{"formula": "PtCo3Al", "sg": "Imm2, #44", "xc": "GGA-PBEsol", "remark": "without LO-TO splitting", "highest Γ-point phonon frequency [1/cm]": 318}
{"formula": "C12H20CoN2O12", "sg": "C2/m, #12", "case": "at 1.5 GPa", "xc": "rVV10", "remark": "without LO-TO splitting", "highest Γ-point phonon frequency [1/cm]": 3351}
{"formula": "Au7Cu", "sg": "I4/mmm, #139", "xc": "SevenNet-l3i5 (machine-learned potential)", "remark": "without LO-TO splitting", "highest Γ-point phonon frequency [1/cm]": 140}
{"formula": "In2Al3PAs4", "sg": "Imm2, #44", "case": "+2% isotropic strain within the (001) plane", "xc": "GGA-PBEsol", "remark": "without LO-TO splitting", "highest Γ-point phonon frequency [1/cm]": 379}
{"formula": "In4AlP3Sb2", "sg": "Imm2, #44", "xc": "GGA-PBEsol", "remark": "without LO-TO splitting", "highest Γ-point phonon frequency [1/cm]": 356}
{"formula": "Ba2Sc2Sn2O", "sg": "I4/mmm, #139", "xc": "DFT-LDA", "remark": "without LO-TO splitting", "highest Γ-point phonon frequency [1/cm]": 320}
{"formula": "TiNbNi2Zn2", "sg": "P-3m1, #164", "xc": "SevenNet-l3i5 (machine-learned potential)", "remark": "without LO-TO splitting", "highest Γ-point phonon frequency [1/cm]": 240}
{"formula": "Ba2CoAu", "sg": "R3m, #160", "xc": "PET-OMat-S (machine-learned potential)", "remark": "without LO-TO splitting", "highest Γ-point phonon frequency [1/cm]": 151}
{"formula": "VAg", "sg": "P21/m, #11", "xc": "MACE-MPA-0 (machine-learned potential)", "remark": "doubtful; without LO-TO splitting", "highest Γ-point phonon frequency [1/cm]": 157}
{"formula": "naphthalene (C10H8)", "xc": "r²SCAN+D3(BJ)", "remark": "without LO-TO splitting", "highest Γ-point phonon frequency [1/cm]": 3190}
{"formula": "CoNi4Cu3", "sg": "Cmm2, #35", "xc": "PET-OMat-S (machine-learned potential)", "remark": "without LO-TO splitting", "highest Γ-point phonon frequency [1/cm]": 286}
{"formula": "BaSbAsO6", "sg": "P312, #149", "xc": "GGA-PBEsol", "remark": "without LO-TO splitting", "highest Γ-point phonon frequency [1/cm]": 677}
{"formula": "Hf3S5Se", "sg": "Cm", "xc": "PET-MAD-S 1.6+D3(BJ) (machine-learned potential)", "remark": "without LO-TO splitting", "highest Γ-point phonon frequency [1/cm]": 326}
{"formula": "Fe3Mn", "sg": "P2/m", "xc": "BEEF-vdW", "remark": "without LO-TO splitting", "highest Γ-point phonon frequency [1/cm]": 318}
{"formula": "InAlPSb", "sg": "P3m1", "xc": "AM05", "remark": "without LO-TO splitting", "highest Γ-point phonon frequency [1/cm]": 340}
{"formula": "MnCo2Ga3", "sg": "P4/mmm, #123", "xc": "PET-OMat-S (machine-learned potential)", "remark": "without LO-TO splitting", "highest Γ-point phonon frequency [1/cm]": 246}
{"formula": "Ga4Al3Sb3As4", "sg": "Imm2, #44", "xc": "SevenNet-0 (machine-learned potential)", "remark": "without LO-TO splitting", "highest Γ-point phonon frequency [1/cm]": 313}
{"formula": "Pt2IrNiSi4", "sg": "Pm", "xc": "MACE-MPA-0 (machine-learned potential)", "remark": "without LO-TO splitting", "highest Γ-point phonon frequency [1/cm]": 415}
{"formula": "K2LaRuO6", "sg": "Fm-3m, #225", "xc": "MACE-MPA-0 (machine-learned potential)", "remark": "without LO-TO splitting", "highest Γ-point phonon frequency [1/cm]": 741}
{"formula": "BaPt2Sb2", "sg": "I4/mmm, #139", "xc": "SG4", "remark": "without LO-TO splitting", "highest Γ-point phonon frequency [1/cm]": 169}
{"formula": "AgCd2AlS4", "sg": "I-42m, #121", "xc": "PET-MAD-S 1.6+D3(BJ) (machine-learned potential)", "remark": "without LO-TO splitting", "highest Γ-point phonon frequency [1/cm]": 436}
{"formula": "ordered Ba0.25Sr0.75S", "sg": "P4/mmm, #123", "xc": "SevenNet-l3i5 (machine-learned potential)", "remark": "without LO-TO splitting", "highest Γ-point phonon frequency [1/cm]": 232}
{"formula": "NaLuTe2", "sg": "P63/mmc, #194", "xc": "BEEF-vdW", "remark": "without LO-TO splitting", "highest Γ-point phonon frequency [1/cm]": 226}
{"formula": "CH3N3O2Se", "sg": "P-1, #2", "case": "at 2 GPa", "xc": "PET-OMat-S+D3(BJ) (machine-learned potential)", "remark": "without LO-TO splitting", "highest Γ-point phonon frequency [1/cm]": 3131}